Simulation summary

| compound | symmetry | method | result |
|---|---|---|---|
| magnesium cadmium selenide (Mg2CdSe3) | Cmc2_1 | r2SCAN | highest phonon frequency at q = 0 for the cell used in the calculation 288.4 cm⁻¹ |
| 2H-WS2 | - | rVV10 | highest phonon frequency at q = 0 for the cell used in the calculation 418.2 cm⁻¹ |
| Ag2ZnGeSe2S2 | C2 | PBEsol | highest phonon frequency at q = 0 for the cell used in the calculation 351.9 cm⁻¹; enthalpy of mixing ΔH_mix from the I-42m end members Ag2ZnGeS4 and Ag2ZnGeSe4 0.843 meV atom⁻¹ |
| lanthanum bromide (LaBr3) | Cmcm | rVV10 | highest phonon frequency at q = 0 for the cell used in the calculation 158.2 cm⁻¹ |